Computed values

| formula | symmetry | case | theory | remark | total magnetic moment per atom [μB per atom] |
|---|---|---|---|---|---|
| orthorhombic MnB$_{4}$ | Immm | - | DFT (r2SCAN) | - | 0.14 |
| Fe<sub>2</sub>Si<sub>2</sub>U | I4/mmm | - | DFT (LDA) | - | 0.00 |
| Mg2In3MnS8 | R-3m | at 1 GPa | DFT (r2SCAN) | - | 0.29 |
| trigonal Fe$_{2}$Co$_{3}$Ga | P$\bar{3}$m1 | under biaxial strain of +2% in the (0001) plane | DFT (r2SCAN) | - | 1.67 |
| monoclinic Ir$_{2}$Co$_{2}$PdAl$_{5}$ | C2/m | - | optB88-vdW | - | 0.09 |
| InNi₂Ce | Fm3̄m | in the CeAu₂In lattice | DFT (LDA) | - | 0.00 |
| tetragonal PuRh$_{2}$Si$_{2}$ | I4/mmm | - | DFT (r2SCAN) | not the ground state; doubtful: the cells may be in different spin or electronic states, so their differences needn't come from the stated change | 1.07 |
| orthorhombic Mn$_{3}$FeHg$_{2}$Al$_{2}$ | Fmmm | lattice fixed to that of Mn$_{3}$FeZn$_{2}$Al$_{2}$ | hybrid DFT (HSE06) | - | 1.76 |